[r2SCAN meta-GGA] amorphous InGaZnO4 cooled from the melt at 270 K/ps, Ga atom (bonded to 4 O; 2.58 Å from the defect) at interstitial H (charge +1; as a hydroxyl; nearest metals Ga at 2.4 Å, Zn at 2.6 Å, Ga at 2.6 Å, In at 2.7 Å and In at 2.7 Å) (remark: not checked against measurements; a learned potential made the glass; without the cell's charged background, about 0.2 eV higher per unit of positive charge; with the core hole its sign may differ): Ga 1s BE shift (initial state only) vs. mean Ga BE of the defect-free film = 0.35 eV, initial-state contribution to the Ga 1s binding energy shift, referenced to the same atom with no defect present = 0.05 eV